{"formula": "amorphous oxide of Ga and Zn in the atomic ratio 2:1", "case": "O atom (bonded to 2 Ga and 1 Zn; 3.10 Å from the defect) (the lower in coupling of 2 such) at interstitial H (charge +1; as a hydroxyl; nearest metals Zn at 2.4 Å, Ga at 2.4 Å, Ga at 2.6 Å, Zn at 2.6 Å and Ga at 2.8 Å)", "xc": "r2SCAN meta-GGA", "remark": "such values missed their lab check; a learned potential made the glass; includes a lasting rearrangement of the glass", "oxygen-17 quadrupolar coupling C_Q [MHz]": -5.72, "quadrupolar asymmetry": 0.81}